Computed values

r2SCAN+rVV10 predicts that an isolated slab with 5 metal-atom layers built from bulk Fm-3m HfO$_{2}$ in the (111) orientation (with 2 H2O taken up on each face per 44 Å² cell) (remark: not checked against measurements; the film left that phase as it relaxed, and what it became depends on the search) has an excess normal force per unit width per face along the 7.13 Å cell edge (positive in tension) of -3.24 N/m, a half the slab's total excess 2D stress perpendicular to the 7.13 Å lattice vector (tensile positive) of -0.12 N/m and a magnitude of the shear component of the excess stress per face along the 7.13 Å axis of 0.35 N/m.